CaZrCu2 (space group P4/mmm) was studied in r2SCAN, where its absorption of a small sphere in water (400 to 700 nm) equals 23 μm²/μm³ and its absorption of a small sphere in water (700 to 1350 nm) equals 8.1 μm²/μm³.
Within r2SCAN+rVV10, LaSrI₄ (space group #15) is found to have an absorption of a small sphere in water (400 to 700 nm) of 4.7 μm²/μm³ and an absorption of a small sphere in water (700 to 1350 nm) of 5.5 μm²/μm³.
Within r2SCAN, Ga₄Ir₂Ru (space group #139) is found to have an absorption of a small sphere in water (400 to 700 nm) of 15 μm²/μm³ and an absorption of a small sphere in water (700 to 1350 nm) of 5.8 μm²/μm³.
Within r2SCAN, Er7Ni2Te2 (space group Imm2) is found to have an absorption of a small sphere in water (400 to 700 nm) of 19 μm²/μm³ and an absorption of a small sphere in water (700 to 1350 nm) of 6.7 μm²/μm³.
Ni₃Zr₇ (space group #186) was studied in r2SCAN, where its absorption of a small sphere in water (400 to 700 nm) equals 15 μm²/μm³ and its absorption of a small sphere in water (700 to 1350 nm) equals 4.3 μm²/μm³.
Within r2SCAN, Y3WB7 (space group Cmcm) is found to have an absorption of a small sphere in water (400 to 700 nm) of 13 μm²/μm³ and an absorption of a small sphere in water (700 to 1350 nm) of 6.5 μm²/μm³.
Y3AuGa12 (space group P4/mmm) was studied in r2SCAN, where its absorption of a small sphere in water (400 to 700 nm) equals 8.8 μm²/μm³ and its absorption of a small sphere in water (700 to 1350 nm) equals 2.7 μm²/μm³.
MnV₃ (space group #223) was studied in r2SCAN, where its absorption of a small sphere in water (400 to 700 nm) equals 12 μm²/μm³ and its absorption of a small sphere in water (700 to 1350 nm) equals 2.8 μm²/μm³.